First-principles data

Crystal, Symmetry, Case, Method, Remark, Result
CoNi₂Ge₃, "P4/mmm, #123", -, HSE, -, formation energy -0.01 eV atom⁻¹
TaMoS₃Te, "P3m1, #156", -2% biaxial strain in the (0001) plane, HSE06+D3(BJ), "doubtful: the run may have ended in a false, metastable or unconverged electronic or spin state", net magnetization 0.00 μ_B/atom
Co₂N, "Pnnm, #58", -, r²SCAN, -, lowest optical phonon frequency at Γ (imaginary shown as negative) 119.3 cm^-1
Ba₂SnS₄, "Ama2, #40", -, r2SCAN+D3(BJ), without LO-TO splitting, highest-frequency Γ mode without LO–TO splitting 351 cm^-1